First-principles data

compound, symmetry, functional, formation energy per atom [eV atom⁻¹]
tetragonal Na₅AuCl₄ (sodium gold chloride), No. 139, r2SCAN+rVV10, -1.70
cubic Ca-Y-Mg-Zn compound CaYMgZn, No. 216, r2SCAN, -0.14
monoclinic Rb₄P₂S₆·6H₂O, No. 14, r2SCAN, -1.08
tetragonal Ni₇GaSb₂ (nickel gallium antimonide), No. 139, r2SCAN, -0.13
orthorhombic Ni-Cu compound Ni₃Cu, No. 65, r2SCAN, 0.10
monoclinic Li₄SnOsO₆ (lithium tin osmium oxide), No. 5, r2SCAN, -1.81
KLi3Ni4F12, Im-3, r2SCAN+U, -2.64
tetragonal Ac₂CuO₄ (actinium copper oxide), No. 139, r2SCAN+U, -2.90
Na4Pu3WN8, C2/m, r2SCAN, -0.87
tetragonal La₂Rh₅C₃ (lanthanum rhodium carbide), No. 127, r2SCAN, -0.45
monoclinic Ba₃Pu₂MoO₉ (barium plutonium molybdenum oxide), No. 7, r2SCAN+U, -3.11
orthorhombic FrMoF₆ (francium molybdenum fluoride), No. 71, r2SCAN+U, -2.81
CuHgH2F6, P21/c, r2SCAN+U, -1.68
orthorhombic Ca₂Cu₂Ge₃ (calcium copper germanide), No. 63, r2SCAN, -0.48
tetragonal Br₂Cl₄NiRb₂, No. 139, r2SCAN+U+rVV10, -1.24
C4H8Cl2CuN2O4, C2/c, r2SCAN+rVV10, -0.46